{"formula": "w-aluminum nitride", "case": "Mg incorporated on the Al sublattice paired with Zr incorporated on the Al sublattice, charge -1, spin 1/2, about Cs symmetry, nucleus: N with 3 Al at 1.86 to 1.87 Å and 1 Zr at 2.25 Å, 2.25 Å from the atom with the most spin", "xc": "r2SCAN on HSE06 geometries", "quadrupole coupling eQVzz/h of ¹⁴N [MHz]": 0.32, "net spin on the atom (in its Voronoi cell) [electrons]": 0.051}
{"formula": "the aqueous equilibrium [Fe(H2O)6]³⁺ + C7H5O2⁻ ⇌ [Fe(C7H5O2)(H2O)5]²⁺ + H2O", "case": "ligand, in any protonation state: benzoate", "xc": "r2SCAN-D4/SMD//B3LYP-D4 with no outer waters", "remark": "the same calculation in ωB97M-V/SMD missed its lab check; the method's mean absolute error on like measurements is 10.1 log units", "log10 of the binding constant at 25 °C": 16.8}
{"formula": "ZnO (P63mc) with S on 1.39% of the O sites (5.9×10²⁰ cm⁻³)", "case": "periodic array of neutral dopants, at the undoped r2SCAN lattice, no spin-orbit coupling", "xc": "LAK on r2SCAN geometries", "remark": "not checked against measurements", "dopant scattering potential for electrons (rms matrix element times cell volume, between states 0.40 Å⁻¹ apart and 0.54 eV from the band edge) [eV Å³]": 51}
{"formula": "non-crystalline In-Zn oxide of metal composition In:Zn = 2:1", "case": "In atom (neighbours O at 2.07, 2.07, 2.08, 2.13 and 2.23 Å; nearest metal Zn at 3.25 Å; 2.8 Å from the defect) at interstitial H (charge +1; as a hydroxyl; nearest metals Zn at 2.3 Å, In at 2.6 Å, In at 2.7 Å, In at 2.8 Å and In at 3.0 Å)", "xc": "HSE06 ΔSCF on r2SCAN geometries", "remark": "not checked against measurements; a learned potential made the glass; without the cell's charged background, about 0.2 eV higher per unit of positive charge", "core-level In 3d binding-energy shift (relative to its element's mean in the defect-free film) [eV]": -0.07}
{"formula": "an extra Co atom in amorphous SiO2 of ordinary density, built by bond switching", "case": "mean over cells' lowest sites", "xc": "r²SCAN", "remark": "not checked against measurements; the glass is a bond-switching model; charge or spin leaves the guest in some cells; inside a band", "transition level above valence band (+3/+2) [eV]": -1.47}
{"formula": "osmium monosilicide (OsSi)", "sg": "Pm3̄m, no. 221", "case": "self-supporting film (orientation (110), thickness 2.91 nm), 14 atomic layers, 300 K, current along [1-10]", "xc": "PBEsol on rescaled r2SCAN geometries", "remark": "not checked against measurements", "ballistic conductance per width (Fermi level shifted by -0.2 eV) [G₀/nm]": 19.0, "ballistic conductance per width (Fermi level shifted by -0.1 eV) [G₀/nm]": 17.7, "ballistic conductance per width (Fermi level shifted by +0.1 eV) [G₀/nm]": 14.1, "ballistic conductance per width (Fermi level shifted by +0.2 eV) [G₀/nm]": 13.9}
{"formula": "CH₄ on Al/Co-terminated CoAl(110) in the presence of preadsorbed AlCl (4.4 × 10¹⁴ cm⁻²)", "case": "0.91 nm² cell", "xc": "optB88-vdW//rev-vdW-DF2", "remark": "the same calculation in rev-vdW-DF2 missed its lab check on clean surfaces; the program warned about an electronic state", "adsorption energy (negative if bound) [eV]": -0.28, "change in adsorption energy from the clean surface (positive if weaker) [eV]": -0.13}
{"formula": "α-AlF3(01-12) at its fivefold site", "case": "ligand transfer F* + SiCl4 → Cl* + SiFCl3, which hands Cl to a top Al atom (originally bonded to 5 F; already with 1 Cl in place of as many F), 1.92 nm² cell", "xc": "RPBE//r2SCAN+rVV10", "remark": "r2SCAN+rVV10 missed its lab check on barriers; a more strongly bound state lies off this path; other bonds change too; the barrier may be largely the molecule's release from another site; the ligand ends on another atom", "overall barrier (largest rise from any state to a later one, desorption included) [eV]": 1.59}
{"formula": "gaseous SnMe2(OMe)2", "case": "name: dimethoxodimethyltin", "xc": "G0W0@ωB97X-D3(BJ)//ωB97X-D3(BJ)", "remark": "not checked against measurements", "binding energy of occupied level 14 (counted from the highest, with levels of like energy grouped) [eV]": 21.6, "binding energy of occupied level 15 (counted from the highest, with levels of like energy grouped) [eV]": 22.7, "binding energy of occupied level 16 (counted from the highest, with levels of like energy grouped) [eV]": 29.8}
{"formula": "Zr(NMe2)4 adsorbed on fluorinated bixbyite Y2O3(111), with 3.1 bridging F per nm²", "case": "coverage 0.52 per nm², intact", "xc": "r2SCAN+rVV10", "shortest bond from adsorbate N to surface Y [Å]": 2.58, "shortest bond from adsorbate Zr to surface O [Å]": 2.19, "largest change in Zr-N bond length on adsorption [Å]": 0.153, "largest change in C-N bond length on adsorption [Å]": 0.021, "largest change in C-H bond length on adsorption [Å]": 0.016}
{"formula": "Mo at the Rh(111)/3C-SiC(111) coincidence interface with Si-terminated SiC", "case": "one solute atom per 0.75 nm², matched at 4:3 surface cells, rotated by 30°, SiC strained by 0.7% and 0.7%", "xc": "r²SCAN", "remark": "not checked against measurements; an idealized interface, with no sites tried inside the SiC; the conductor would break within itself first", "free-surface segregation energy from a substitutional site in bulk Rh (negative if bound) (solute on the Rh fracture surface) [eV]": -0.35}
{"formula": "the reaction Rh(cod)(Cp)* → Rh(cyclo[CH2CH2CHCHCH2CHCHCH])(Cp)* + H* on Rh(111) precovered with 7.6 CO per nm²", "case": "1.57 nm² cell, cod: 1,5-cyclooctadiene", "xc": "RPBE//rev-vdW-DF2", "remark": "the barrier may be too high, as the path starts above the reactants' lowest state; any barrier to entering the layer is left out", "energy of the transition state relative to the gas-phase reactant [eV]": 0.81}
{"formula": "the aqueous cleavage of the Si-Si bond of Si(OH)2-Si on an edge of a ten-atom cage cut from silicon and capped with H, as on a (100) face (a cluster model of silicon) by OH⁻ with N(CH3)4⁺", "case": "3 further explicit waters, etchant at 1 mol/L, its parts already together, associative path", "xc": "ωB97M-V/C-PCM//B3LYP-D4", "remark": "this method missed its lab check", "Gibbs energy of the reactant complex relative to the separated reactants (25 °C) [kJ/mol]": -33.5, "Gibbs energy of the first transition state relative to the separated reactants (Si-O forms, 25 °C) [kJ/mol]": 24.9, "Gibbs energy of the first intermediate relative to the separated reactants (adduct, 25 °C) [kJ/mol]": -13.7, "Gibbs energy of the second intermediate relative to the separated reactants (with the bond broken and a new group on the center, 25 °C) [kJ/mol]": -61.6, "Gibbs energy of the third transition state relative to the separated reactants (H transfer, 25 °C) [kJ/mol]": -45.1, "Gibbs energy of the product complex relative to the separated reactants (25 °C) [kJ/mol]": -109.2}
{"formula": "As dangling-bond defect (two Ga back bonds) in the near-interface region of the Al₂O₃/GaAs(001) stack with As-terminated GaAs", "case": "0.7 Å into the GaAs from interface 1, the upper As-terminated (001) face of GaAs against Al2O3, total charge 0, reaction: As-H + H′2 → As-H′ + HH′", "xc": "r²SCAN", "remark": "one path at one site in one model; an end point may not be fully relaxed; more than one step, with one saddle converged; not checked against measurements", "forward barrier [eV]": 1.05}
{"formula": "interstitial O in a non-crystalline In-Ga-Zn mixed oxide (In:Ga:Zn = 10:1:1 by moles of metal)", "case": "mean over sites", "xc": "r2SCAN + transition-state theory", "remark": "a learned potential made the glass; not checked against measurements; it may sooner change its charge at most sites; a lower hop is often missed", "log10 of the lowest-barrier hop's rate per second (charge -2, the spare oxide ion moves on, at 100 °C)": 0.2, "log10 of the lowest-barrier hop's rate per second (charge -2, the spare oxide ion moves on, at 250 °C)": 3.8, "log10 of the lowest-barrier hop's rate per second (charge -2, the spare oxide ion moves on, at 400 °C)": 5.9}
{"formula": "amorphous oxide with a metal composition of In:Ga:Zn = 2:3:1", "case": "In atom (neighbours O at 2.01, 2.06, 2.08, 2.16 and 2.58 Å; nearest metal Zn at 2.79 Å), defect-free, quenched sample 8", "xc": "r²SCAN", "remark": "not checked against measurements; a learned potential made the glass", "initial-state In 1s binding-energy shift (relative to its element's mean in the defect-free film) [eV]": -0.04}
{"formula": "hexagonal gallium nitride", "case": "interstitial Na, charge +1, no free-carrier scattering, 1e20 defects/cm³, 300 K, relaxation-time approximation", "xc": "PBEsol (partly with r2SCAN force constants) + T-matrix and Boltzmann transport", "remark": "the same calculation in r2SCAN missed its lab check on dopants that give free carriers; the defect's scattering is probably a little low", "phonon frequency (below which 50% of the heat is carried) [THz]": 2.1, "phonon mean free path (below which 50% of the heat is carried) [nm]": 950}
{"formula": "α-Al2O3", "sg": "R-3c", "case": "F on O's site next to Zr on Al's site, charge +1, spin 1/2, about C1 symmetry, nucleus: Al with 5 O at 1.76 to 2.00 Å, 2.9 Å from the atom with the most spin", "xc": "PBEsol on HSE06 geometries", "remark": "the isotropic part lacks core polarization", "isotropic ²⁷Al hyperfine coupling a [MHz]": 33.7, "axial ²⁷Al hyperfine coupling b (A∥ = a + 2b) [MHz]": 5.20}
{"formula": "HfZrO4", "sg": "Pc", "case": "Al on Zr's site next to W on Hf's site, polar orthorhombic phase, Hf and Zr in alternate (001) planes, charge +2, spin 1/2, about C1 symmetry, nucleus: Hf with 7 O at 2.00 to 2.31 Å, 2.28 Å from the atom with the most spin", "xc": "r2SCAN on HSE06 geometries", "remark": "the isotropic part lacks core polarization", "isotropic ¹⁷⁷Hf hyperfine coupling a [MHz]": -11.0, "axial ¹⁷⁷Hf hyperfine coupling b (A∥ = a + 2b) [MHz]": -0.36}
{"formula": "Ir(111), with a quarter layer of O in fcc hollows (2×2)", "case": "O atom (bonded to W) of intact adsorbed WOCl4, coverage 0.98 per nm²", "xc": "r2SCAN+rVV10", "remark": "partly dissociated, with a bond stretched by over 18%; at best metastable, as a reacted form is lower; a bond of the surface opens", "bond length O-W [Å]": 1.69, "height above the adsorbate-free surface's top heavy atom [Å]": 3.0}
{"formula": "gaseous Ge(hmds)(OH)", "case": "name: (bis(trimethylsilyl)amido)(hydroxo)germanium", "xc": "binary-encounter-Bethe (BEB) theory on G0W0 levels//ωB97X-D3(BJ)", "remark": "not checked against measurements", "electron energy at the peak of the ionization cross section [eV]": 69}
{"formula": "[Ru(H₂PO₄)₂(OH)(H₂O)₃](aq)", "case": "octahedral, doublet, ligand bound by 2 phosphoryl O, protonated at phosphoryl O ×4; ligand, in any protonation state: phosphate", "xc": "B3LYP-D4/C-PCM with no outer waters", "O-H bond length of the most positive H [Å]": 0.974, "zero-point energy [kJ/mol]": 446.8, "coordination number of Ru": 6}
{"formula": "amorphous In-Ga-Zn oxide (In:Ga:Zn = 1:3:6)", "case": "O atom (neighbours Zn at 1.95 Å (which has 4 O), Zn at 1.96 Å (4 O), Zn at 2.01 Å (4 O), Zn at 2.11 Å (4 O); 2.0 Å from the defect) at an O vacancy (charge +2; the missing O was bonded to 1 Ga and 3 Zn; nearest metals Zn at 2.0 Å, Zn at 2.1 Å, Zn at 2.1 Å, Ga at 2.5 Å and Zn at 3.2 Å), 1 eV broadening, energy scale calibrated to ZnO's measured peak", "xc": "r2SCAN with a full core hole", "remark": "not checked against measurements; a learned potential made the glass", "peak cross-section of the O K-edge absorption (1st of 4 peaks) [Mb]": 1.21, "peak cross-section of the O K-edge absorption (2nd of 4 peaks) [Mb]": 0.80, "peak cross-section of the O K-edge absorption (3rd of 4 peaks) [Mb]": 0.57, "peak cross-section of the O K-edge absorption (4th of 4 peaks) [Mb]": 0.46}
{"formula": "non-crystalline Ta₆₀Ti₁₅N₂₅", "case": "melt-quenched, atoms at rest", "xc": "PBEsol + Kubo-Greenwood", "remark": "the same calculation in r2SCAN missed its lab check on glasses; a learned potential made the glass", "residual resistivity [μΩ cm]": 181}